First-principles data

compound & symmetry & method & result \\
\hline
ZnBaTe₂O₇ & Ama2 & r2SCAN meta-GGA & largest longitudinal component of the piezoelectric stress tensor in any direction 0.56 C/m2; max. longitudinal piezo coefficient d 2.9 pC/N; maximum shear piezoelectric response d$_{shear}$ 4.1 pC/N; magnitude of d$_h$ 0.4 pC/N; maximum g$_{33}$ over all directions 16.7 mV m/N; maximum k_t² 0.8 % \\
Sm3WO6(BO3) & P63 & r2SCAN meta-GGA & largest longitudinal component of the piezoelectric stress tensor in any direction 0.70 C/m2; max. longitudinal piezo coefficient d 4.2 pC/N; maximum shear piezoelectric response d$_{shear}$ 9.1 pC/N; magnitude of d$_h$ 3.2 pC/N; maximum g$_{33}$ over all directions 31.0 mV m/N; maximum k_t² 1.7 % \\
KSrAsO4·8H2O & I41md & r2SCAN meta-GGA & largest longitudinal component of the piezoelectric stress tensor in any direction 0.05 C/m2; max. longitudinal piezo coefficient d 0.8 pC/N; maximum shear piezoelectric response d$_{shear}$ 0.4 pC/N; magnitude of d$_h$ 1.3 pC/N; maximum g$_{33}$ over all directions 17.1 mV m/N; maximum k_t² 0.1 % \\
triclinic ZnFeSn$_2$O$_6$ & P1, No. 1 & r²SCAN+U and HSE06 & largest longitudinal component of the piezoelectric stress tensor in any direction 0.79 C/m2; max. longitudinal piezo coefficient d 12.9 pC/N; maximum shear piezoelectric response d$_{shear}$ 22.5 pC/N; magnitude of d$_h$ 3.6 pC/N; maximum g$_{33}$ over all directions 95.7 mV m/N; maximum k_t² 2.6 % \\
BaAu2GeSe3S & P1 & r²SCAN+rVV10 and r²SCAN & largest longitudinal component of the piezoelectric stress tensor in any direction 0.21 C/m2; max. longitudinal piezo coefficient d 11.8 pC/N; magnitude of d$_h$ 3.2 pC/N; maximum g$_{33}$ over all directions 86.4 mV m/N; maximum k_t² 0.7 %; maximum e$_{31}$,f 0.36 C/m2 \\
monoclinic Ag$_2$ZnIn$_2$S$_5$ & Cm, No. 8 & r2SCAN meta-GGA & largest longitudinal component of the piezoelectric stress tensor in any direction 0.34 C/m2; max. longitudinal piezo coefficient d 6.4 pC/N; maximum shear piezoelectric response d$_{shear}$ 12.1 pC/N; magnitude of d$_h$ 0.4 pC/N; maximum g$_{33}$ over all directions 72.1 mV m/N; maximum k_t² 1.3 % \\
tetragonal NaMg$_4$V$_3$O$_{12}$ & I$\bar{4}$2d, No. 122 & r2SCAN meta-GGA & largest longitudinal component of the piezoelectric stress tensor in any direction 0.12 C/m2; max. longitudinal piezo coefficient d 1.0 pC/N; maximum shear piezoelectric response d$_{shear}$ 1.8 pC/N; magnitude of d$_h$ 0.0 pC/N; maximum g$_{33}$ over all directions 12.7 mV m/N; maximum k_t² 0.1 % \\
Ag3SnF7 & Cm & r2SCAN meta-GGA & largest longitudinal component of the piezoelectric stress tensor in any direction 0.32 C/m2; magnitude of d$_h$ 4.8 pC/N; maximum k_t² 2.0 %; largest thickness-shear coupling k² 6.4 %; maximum e$_{31}$,f 0.56 C/m2 \\